[RPBE//rev-vdW-DF2] SiClF(a) → SiCl(a) + F(a) on Si-terminated C54-TiSi2(111) with 17.6 atoms/nm² of predeposited Si, 1.36 nm² surface supercell (remark: the surface itself rearranges; the layer rearranges into a lower form than its reference; an adsorbed state may be short-lived; the layer has a lower arrangement that the search missed; the search may have missed a lower arrangement of the layer): reverse activation barrier from the separately adsorbed products = 0.82 eV
[CCSD(T)//PBE0-D3(BJ)] the gas-phase reaction AsH2(NiPr2) → AsH2 + NiPr2 (remark: not checked against measurements): bond dissociation enthalpy at 298 K = 214.7 kJ mol⁻¹